Within r2SCAN meta-GGA, Ag1 Cs2 F6 [No. 139] is found to have a formation energy of -2.04 eV per atom.